Q: What does r2SCANh give for rhombohedral Zn3InAlTe6 (#146)?
A: The theoretical Eg (direct) is 2.069 eV.